DFT results

Within GGA-PBE, N2WZr (P-6m2) is found to have a density of states within about 0.2 eV of the Fermi level of 0.215 states/eV per atom and a mean Fermi velocity of 2.774 10⁵ m/s.
Ni2CuSn (F-43m) (at 1.5 GPa) was studied in optB86b-vdW, where its density of states within about 0.2 eV of the Fermi level equals 0.549 states/eV per atom and its mean Fermi velocity equals 6.241 10⁵ m/s.
Within GGA-PBEsol, YbSiCO (P3m1) is found to have a density of states within about 0.2 eV of the Fermi level of 0.785 states/eV per atom.
Within r²SCAN+rVV10, TaC (P3m1) is found to have a density of states within about 0.2 eV of the Fermi level of 0.634 states/eV per atom.
BP2Sc (C2/m) was studied in GGA-PBEsol, where its density of states within about 0.2 eV of the Fermi level equals 0.280 states/eV per atom.
GeSiSn (P3m1) (uniaxial strain ∥ [0001]: -2.4%) was studied in GGA-PBE, where its density of states within about 0.2 eV of the Fermi level equals 0.047 states/eV per atom, its energy relative to the unstrained cell equals 5.655 meV/atom and its uniaxial stress, positive in tension equals -2.760 GPa.
Within DFT-LDA, C3GeSi3Sn (Cm) is found to have a density of states within about 0.2 eV of the Fermi level of 0.097 states/eV per atom.
Within r²SCAN, N3NbTa5 (Cm) (biaxially strained by +2% in the (001) plane) is found to have a density of states within about 0.2 eV of the Fermi level of 0.322 states/eV per atom and a mean in-plane stress, positive in tension of 9.681 GPa.
Within DFT-LDA, Al2SeTe2 (R-3m) is found to have a density of states within about 0.2 eV of the Fermi level of 0.276 states/eV per atom.
Within DFT-LDA, Sc6CoTe2 (P-62m) (-1.5% uniaxial strain along [0001]) is found to have a density of states within about 0.2 eV of the Fermi level of 1.256 states/eV per atom.
Fe4Ni5Pt (P2/m) (biaxially strained by -1.5% in the (100) plane) was studied in GGA-PBE, where its density of states within about 0.2 eV of the Fermi level equals 0.757 states/eV per atom, its spin polarisation near the Fermi level equals -44.74 % and its largest spin moment on one atom equals 2.692 μB.
Ge3Nb (Pm-3n) was studied in PBE+SOC, where its density of states within about 0.2 eV of the Fermi level equals 1.104 states/eV per atom.
MoReTe4 (P-6m2) was studied in r²SCAN+rVV10, where its density of states within about 0.2 eV of the Fermi level equals 0.629 states/eV per atom.
Co2Rh (C2/m) was studied in DFT-LDA, where its density of states within about 0.2 eV of the Fermi level equals 1.564 states/eV per atom, its spin polarisation near the Fermi level equals -25.47 % and its largest spin moment on one atom equals 1.754 μB.
Within GGA-PBEsol, ordered CrP0.5As0.5 (P-6m2) (at 6 GPa) is found to have a density of states within about 0.2 eV of the Fermi level of 0.761 states/eV per atom, a spin polarisation near the Fermi level of 16.92 % and a largest spin moment on one atom of 1.825 μB.
Within r²SCAN, osbornite (NTi) is found to have a density of states within about 0.2 eV of the Fermi level of 0.407 states/eV per atom, a mean Fermi velocity of 7.308 10⁵ m/s, a shear modulus (Hill average) of 197.8 GPa, a Young's modulus (Hill average) of 485.0 GPa, an elastic constant C11 of 611.0 GPa and an elastic constant C12 of 136.7 GPa. Experimentally, it has a shear modulus of 192 GPa (cubic), a Young's modulus of 343 GPa, a C11 of 625 GPa (cubic) and a C12 of 165 GPa (cubic).